DFT results

crystal & system & method & slab valence band maximum (VBM) including surface states, relative to vacuum, before reaction [eV] & position of the slab's lowest empty level prior to reaction, with the vacuum level set to zero [eV] & change in the slab's outward dipole per simulation cell on going from the unreacted surface to the saddle point [e Å] \\
\hline
α-cristobalite SiO2(101) with 4.9 Si-CH3 per nm² & etch step (*O)3Si(CH3) + HF(g) + H2O(g) → (*O)3SiF + CH4(g) + H2O(g) (HF replacing CH3, with H2O as the proton's relay), 1.63 nm² cell & r²SCAN+rVV10 & -7.32 & -0.65 & 0.13 \\